Simulation summary

a free-standing (010) film of 6 cation layers cut from polar orthorhombic (Pca21) HfO2, polar axis c, in-plane lattice relaxed, with areas as cut, bare | one-shot HSE06 on r2SCAN+rVV10 orbitals and geometries (remark: not checked against measurements; the k-mesh can miss a band edge) | mean ionization potential (IP) of the top and bottom surfaces 8.23 eV | depth of the conduction band minimum below the vacuum level, averaged over both faces 2.76 eV | calculated Eg (counting any surface states) 5.5 eV
(2,4-dimethylpentadienyl)(ethylcyclopentadienyl)ruthenium adsorbed on β-Si3N4(0001) with 6.0 NH2 and 6.0 NH per nm², undissociated, 0.67 molecules/nm² | r2SCAN+rVV10 | Q_Bader(adsorbate), net 0.00 e | vacuum level shift ΔE_vac due to adsorption -0.23 eV
clean AlN(10-10), reaction Ge (adatom) + Al (top layer) → Ge (top layer) + Al (adatom) (an adatom's exchange into the top layer), 1.23 nm² cell | r2SCAN+rVV10 | q_Bader of the reacting Al atom at the TS 1.28 e | q_Bader of the reacting Ge atom at the TS 0.73 e
monoclinic ZrO2 (space group P21/c), vacancy of O next to a vacancy of O, charge 0, on the O site with 4 Zr at 2.15 to 2.27 Å, atom: Zr with 5 O at 2.04 to 2.22 Å, 2.2 Å from the defect | DFT (r2SCAN) (remark: the vacancy's electrons may be shared out unevenly) | ground-state partial charge on zirconium from Bader analysis 1.90 e | Bader charge difference Δq of Zr (defective minus pristine crystal) -0.76 e
tetragonal intermetallic TiAl (space group P4/mmm), randomly placed Ti atoms on Al sites, 6% of Al sites, equivalent to 2.9 per 100 total lattice sites, no thermal vibrations, isotropic average | r2SCAN + Kubo-Greenwood on PBEsol geometries (remark: not checked against measurements) | residual resistivity ρ0 58.8 micro-ohm cm | residual resistivity per unit defect concentration 20 μΩ cm per % of sites
unmodified molybdenum (110), ordered monolayer of the amine C8H19N (R-NH2 → RNH2*, R = octyl), Γ = 4.77 molecules nm⁻², 1/cell | BEEF-vdW on rev-vdW-DF2 geometries (remark: this kind of calculation missed its lab check; such changes were mostly too negative) | work function shift relative to the uncoated surface -2.65 eV
amorphous InGaZnO4, O atom (neighbours Zn at 1.96 Å (which has 4 O), Ga at 2.03 Å (5 O), In at 2.13 Å (5 O), In at 2.29 Å (6 O); 2.71 Å from the defect) at an O vacancy (charge +2; the missing O was bonded to 1 In, 1 Ga and 2 Zn; nearest metals Zn at 2.2 Å, Zn at 2.4 Å, In at 2.4 Å, Ga at 3.0 Å and In at 3.6 Å) | r2SCAN with a full core hole (remark: such values missed their lab check; a learned potential made the glass; includes a lasting rearrangement of the glass) | ΔE_onset (O K-edge XAS, relative to the same atom without the defect) 0.23 eV | O K-edge XANES centroid shift (same atom, with defect minus without) 0.26 eV
NH2-covered Al/Rh-terminated RhAl(110), lateral cell area: 1.01 nm² | RPBE//rev-vdW-DF2 (remark: not checked against measurements; the surface itself rearranges) | average formation energy per adsorbate with respect to NH3 and H2 gases, 11.9 adsorbates/nm² 0.58 eV | average formation energy per adsorbate with respect to NH3 and H2 gases, 13.8 adsorbates/nm² 0.68 eV